Crystal & Case & Functional & Remark & Eth (thermochemical, 0 K) [eV] \\
\hline
electron-impact dissociative attachment of CrO2H2 gas forming Cr(O)H2 and O⁻ & - & ωB97M-V//ωB97X-D3(BJ) & not checked against measurements; unsure, as CCSD(T) disagrees; the double hybrid and the other functionals disagree & 2.96 \\
the gas-phase dissociative electron attachment e⁻ + GeCl(OH)2 → GeCl(OH) + OH⁻ & - & ωB97M-V//ωB97X-D3(BJ) & not checked against measurements & 0.30 \\
gas-phase dissociative electron attachment e⁻ + TaCl2(OMe) → TaCl2⁻ + OCH3 & - & ωB97M-V//ωB97X-D3(BJ) & not checked against measurements; spin-contaminated; a ground state's spin is unsure & 3.44 \\
gas-phase dissociative ionization e⁻ + PEt2 → PEt + C2H5⁺ + 2 e⁻ & - & CCSD(T)//ωB97X-D3(BJ) & not checked against measurements & 10.85 \\
SiH3⁺ + As(SiH3)2 + 2e⁻ fragmentation channel of gas-phase As(SiH3)3 under electron impact & - & CCSD(T)//ωB97X-D3(BJ) & not checked against measurements & 10.94 \\
gas-phase dissociative electron attachment e⁻ + SeMe(SiH3) → Se(SiH3)⁻ + CH3 & - & PBE0-D3(BJ)//ωB97X-D3(BJ) & not checked against measurements & 0.02 \\
dissociative electron attachment to gas-phase Si(SiCl3)Cl2 producing SiCl2⁻ and SiCl3 & - & ωB97M-V//ωB97X-D3(BJ) & not checked against measurements & 0.34 \\
dissociative ionization of gaseous HfFCl into HfF + Cl⁺ + 2 e⁻ by electron impact & - & PBE0-D3(BJ)//ωB97X-D3(BJ) & not checked against measurements & 18.02 \\
electron-impact dissociative attachment of SOF3 gas forming SF3 and O⁻ & - & B2GP-PLYP-D3(BJ)//ωB97X-D3(BJ) & not checked against measurements & 2.53 \\
the gas-phase dissociative electron attachment e⁻ + SnCl3(NC4H8) → SnCl2(NC4H8)⁻ + Cl & ligand: pyrrolidino & B2GP-PLYP-D3(BJ)//ωB97X-D3(BJ) & not checked against measurements & 0.10 \\
the gas-phase dissociative electron attachment e⁻ + SnF3I → SnF3 + I⁻ & - & PBE0-D3(BJ)//ωB97X-D3(BJ) & not checked against measurements & -0.50 \\
the gas-phase dissociative electron attachment e⁻ + RuO2I → RuOI⁻ + O & - & CCSD(T)//ωB97X-D3(BJ) & not checked against measurements; a large triples correction & 2.71 \\
the gas-phase dissociative ionization e⁻ + Sn(tBu)(NMe2)3 → Sn(NMe2)3⁺ + tBu + 2 e⁻ & - & ωB97M-V//ωB97X-D3(BJ) & not checked against measurements & 8.57 \\
gas-phase dissociative electron attachment e⁻ + BH(NMe2)2 → BH(NMe2)⁻ + NMe2 & - & ωB97M-V//ωB97X-D3(BJ) & not checked against measurements & 4.90 \\
the gas-phase ion-pair formation e⁻ + RuF(CO)3 → RuF(CO)2⁻ + CO⁺ + e⁻ & - & r2SCAN-D4//ωB97X-D3(BJ) & not checked against measurements & 12.46 \\
dipolar dissociation (DD) channel e⁻ + RhCl2(OH) → [OH]⁻ + [RhCl2]⁺ + e⁻ (gas phase) & - & PBE0-D3(BJ)//ωB97X-D3(BJ) & not checked against measurements; a ground state's spin is unsure & 10.52 \\